DFT results

crystal & symmetry & system & theory & remark & calculated E$_{gap}$ [eV] \\
\hline
L10 NiFe & P4/mmm & +3.6% shear strain between [001] and [100] & HSE06 & - & 0.00 \\
LaC & I4/mmm & - & HSE06 & - & 0.00 \\
MgAt2 & P42/nmc & - & HSE06+D3 & - & 3.07 \\
CdBe$_{3}$S$_{3}$Se & Pmm2 & -3% uniaxial strain parallel to [100] & DD-RSH-CAM & - & 3.91 \\
Sn$_{3}$Se$_{4}$Te$_{2}$ & P$\bar{3}$m1 & in the Pt$_{3}$Se$_{4}$Te$_{2}$ lattice & HSE06 & - & 0.00 \\
ZnAlBO4 & I-4 & -1.6% biaxial strain in the (001) plane & vdW-DF-cx & - & 4.14 \\
Al$_{3}$PAs$_{2}$ & Imm2 & -3% (001) biaxial strain & B3LYP & - & 2.51 \\
Ga$_{3}$AlP$_{2}$As$_{2}$ & R3m & - & r²SCAN & - & 1.58 \\
NbMo2Cu & P4/mmm & - & HISS & - & 0.00 \\
Al2CrN3 & C2/m & on the lattice of Sc2CrN3 & HSE06 & - & 2.30 \\
InGaNBi & Pmn2$_{1}$ & - & HSE06 & - & 0.00 \\
InGa3P3As & Amm2 & - & PBEsol & - & 0.85 \\
CaNiAg$_{4}$ & P$\bar{6}$m2 & - & LDA & - & 0.00 \\
NaSe & R3m & - & PBEsol & - & 0.32 \\
CuIrGeS$_{4}$ & Imma & - & DD-RSH-CAM & - & 1.45 \\
Rb$_{2}$P$_{2}$SO$_{5}$ & Imm2 & in the Cs$_{2}$P$_{2}$SO$_{5}$ lattice & HSE06 & - & 5.36 \\
PtRhB$_{2}$ & I$\bar{4}$m2 & at a pressure of 3 GPa & HSE06 & - & 0.00 \\
KNa2H3 & Immm & - & PBEsol & - & 2.87 \\
Cd$_{8}$SeTe$_{7}$ & P$\bar{4}$m2 & - & HSE06 & - & 1.45 \\
In$_{2}$Ga$_{2}$AsSbP$_{2}$ & Pm & at a pressure of 1 GPa & HISS & - & 1.11 \\
InB2N2P & P3m1 & - & HSE06+D3(BJ) & doubtful: it relaxed to a cell whose proportions differ from the given one's by over 8% & 0.00 \\
InGa$_{2}$AlAs$_{4}$ & Amm2 & - & r²SCANh & - & 1.36 \\
Sc2TiZn & P4/mmm & - & optB86b-vdW & - & 0.00 \\
HfSe$_{2}$I$_{2}$ & C2/m & - & DSH & - & 2.61 \\